DFT results

VMg₂Cl₆ (C2/m) was studied in Boltzmann equation in r²SCAN+U+rVV10, where its share of the lattice thermal conductivity that is tunnelling between modes at 300 K by the Boltzmann equation in r2SCAN+U equals 3.00 %, its ratio of the lattice thermal conductivity in r2SCAN+U with dispersion forces at 300 K in the best direction to that in the worst equals 9.4 and its mean width of the phonons, as a share of their frequency, in r2SCAN+U with dispersion forces at 300 K equals 1.6 %. Within r2SCAN meta-GGA, double perovskite IrCoLa₂O₆ is found to have a depth of absorption at 30.4 nm by TDDFT of 14.1 nm, a depth of absorption at 58.4 nm by TDDFT of 7.2 nm, a reflectance at 30.4 nm by TDDFT of 2.42 % and a reflectance at 58.4 nm by TDDFT of 8.7 %. Within r2SCAN meta-GGA, Cr₂Ga₄O₉ (P3̄c1) is found to have a net magnetic moment of 0.00 μB/atom. Within r2SCAN meta-GGA, the (011̄5) surface of Ni₈Sc₃Ca (R3m) (ISPIN = 1) is found to have a surface energy of 1.80 J/m2. In₂BaTe₄ (Cccm) was studied in derived from AMSET without the carriers' screening of phonons (r²SCAN's bands fitted to HSE06's, with spin-orbit coupling), and from the phonons' Boltzmann equation (r²SCAN+rVV10), where its peak figure of merit with electrons at 600 K for the lattice scaled from 300 K equals 0.326. The (310) surface of ordered Ga₀.₇₅Al₀.₂₅Sb (P4̄3m) was studied in r²SCAN+rVV10, where its surface energy equals 0.78 J/m2. TaCrO₄ (I4₁md) was studied in r²SCAN+rVV10 (remark: without LO-TO splitting), where its highest zone-center phonon frequency equals 862 cm-1. Within r²SCAN+U with the gap of HSE06, with independent particles, MnSn2O6 (P42/mnm) is found to have a film's extinction coefficient k at 193 nm of 1.12 and a film's refractive index n at 193 nm of 1.87. Nb₂Bi₂₄O₄₁ (P222) was studied in r²SCAN, of the electrons alone, at long wavelengths, where its birefringence equals 0.049 and its refractive index equals 2.358. Within HSE06 hybrid DFT, LaYO2(O2) (Cm) is found to have a calculated band gap of 5.52 eV. Zn₂Cu₆Ge (P1̄) was studied in r2SCAN meta-GGA, where its bulk modulus equals 139 GPa. Ca₃As₂O₈ (P2₁/c) was studied in r²SCAN+rVV10, where its density equals 3.50 g/cm³, its energy above competing phases equals 50 meV/atom and its cohesive energy equals 5.23 eV/atom. In the lab, Ca3As2O8 (R3c) shows a density of 3.6 g/cm³ (298 K). Ge3SbTe6 (P21/m) was studied in HSE06 hybrid DFT, where its calculated band gap equals 0.00 eV. Within r2SCAN meta-GGA, SnTaTi₂ (Fm3̄m) is found to have a shear modulus of 47 GPa and a Young's modulus of 126 GPa. ordered Hg₀.₂Cd₀.₈Te (R3m) was studied in Boltzmann equation in r²SCAN+rVV10, where its share of the lattice thermal conductivity that is tunnelling between modes at 300 K by the Boltzmann equation in r2SCAN equals 7.63 %, its ratio of the best direction's lattice thermal conductivity to the worst's at 300 K by the Boltzmann equation in r2SCAN equals 1.52, its lattice thermal conductivity in its worst direction at 300 K by the Boltzmann equation in r2SCAN equals 1.02 W/(m K), its mean width of the phonons, as a share of their frequency, at 300 K by the Boltzmann equation in r2SCAN equals 4.55 % and its mean lattice thermal conductivity at 300 K by the Boltzmann equation in r2SCAN equals 1.38 W/(m K). Within r²SCAN+rVV10, SiTe (Pnma) is found to have a bulk modulus of 23 GPa. Within HSE06+D3, CdInPS (R3m) is found to have a volume of 24.6 Å³/atom. Heusler GaMnCo₂ (Fm3̄m) (j: 0.3, double counting: fixed, bands: r2scan, kelvin: 600) was studied in r²SCAN+DMFT at 600 K with J = 0.3 eV and a fixed double counting, paramagnetic, with an assumed rate for phonons, where its paramagnet's resistivity at 600 K by DMFT equals 101 μΩ cm and its paramagnet's Seebeck coefficient at 600 K by DMFT equals -22 μV/K. ordered CuIn₀.₅Al₀.₅SeS (P1) was studied in r²SCAN+rVV10, where its volume equals 21.1 Å³/atom. Within r2SCAN meta-GGA, Ru₂Hf₃ (I4/mmm) is found to have a shear modulus of 95 GPa and a Young's modulus of 242 GPa. Within r2SCAN meta-GGA, SnBeAsP (I2₁2₁2₁) is found to have a volume of 21.0 Å³/atom. Ti3ZnN (Cmcm) was studied in phonons alone in r²SCAN, at 300 K, where its mean free path of electrons at 300 K in r2SCAN, with any correction for spin-orbit coupling equals 3.4 nm and its phonon-limited resistivity at 300 K equals 44.04 μΩ cm. Within PBEsol, with HSE06's band energies, tetragonal BaO₂ is found to have an acoustic phonons' share of the electrons' resistance, to the nearest 5% of 5 %, a momentum relaxation time of electrons of 9 fs, an electron mobility from full matrix elements, along the best axis of 35 cm²/(V s), a size of the Seebeck coefficient with 10¹⁸ electrons per cm³, by that model of 390 μV/K, an electrons' density-of-states mass on HSE06's bands of 0.65 mₑ and an electron mobility in the basal plane, where the crystal is tetragonal, trigonal or hexagonal of 35 cm²/(V s). Within r2SCAN meta-GGA, Hf3Nb2Ga3 (P63/mcm) is found to have a ratio of the second-greatest to the greatest of the three principal plasma energies of 0.71, a share of sunlight that a flat surface absorbs of 45 %, a transmittance of daylight through a film 200 nm thick of 0.00 %, a plasmonic quality −ε1/ε2 at 555 nm of 0.00, a reflectance at 555 nm of 55 % and a contrast of the reflectance between polarisations at 555 nm of 3 points. Within G₀W₀@r²SCAN, HfMoRe2 (Fm-3m) is found to have a lifetime of electrons at 2 eV by G0W0 of 11.4 fs, an inelastic mean free path of electrons at 2 eV by G0W0 of 4.2 nm, an inelastic mean free path of electrons at 5 eV by G0W0 of 1.0 nm, a lifetime of holes at 2 eV by G0W0 of 14.0 fs and an inelastic mean free path of holes at 2 eV by G0W0 of 6.6 nm. Rh₄Mn (I4/m) was studied in r2SCAN meta-GGA, where its bulk modulus equals 230 GPa. Li4In4Sn (I4/mmm) was studied in r²SCAN+rVV10, where its volume equals 20.9 Å³/atom. rock-salt SnTe (Fm3̄m) was studied in r²SCAN+rVV10, with independent particles, where its film's extinction coefficient k at 248 nm equals 1.70 and its film's refractive index n at 248 nm equals 0.57. Within r2SCAN meta-GGA, IrFe₃Sc₂ (R3̄m) is found to have a formation energy of -0.48 eV/atom. Within r2SCAN meta-GGA, GaMn₂C MAX phase is found to have a volume of 11.3 Å³/atom. Within r2SCAN meta-GGA, Mg2HgSe3 (Cmc21) (temperature: 300) is found to have a lattice thermal conductivity in its best direction at 300 K by the Boltzmann equation in r2SCAN of 1.83 W/(m K), a mean lattice thermal conductivity with one isotope of each element at 300 K by the Boltzmann equation in r2SCAN of 1.50 W/(m K), a share of the heat-carrying phonons' scattering that is by four-phonon collisions at 300 K by the Boltzmann equation in r2SCAN of 29.4 %, a free path beyond which half of the heat is carried at 300 K by the Boltzmann equation in r2SCAN of 54.7 nm, a lattice thermal conductivity along a at 300 K by the Boltzmann equation in r2SCAN of 1.28 W/(m K) and a lattice thermal conductivity along b at 300 K by the Boltzmann equation in r2SCAN of 1.31 W/(m K). Pt₂SrAs₂ (P2₁/c) was studied in r²SCAN+rVV10, where its spin polarisation of the current, negative for the minority spin equals 0.00 %, its root-mean-square Fermi velocity equals 3.47 10⁵ m/s, its lowest plasma frequency of any direction equals 2.10 eV, its resistivity times mean free path equals 21.6 10⁻¹⁶ Ω m², its resistivity times mean free path, along the best axis equals 13.7 10⁻¹⁶ Ω m² and its resistivity times mean free path, along the worst axis equals 39.1 10⁻¹⁶ Ω m².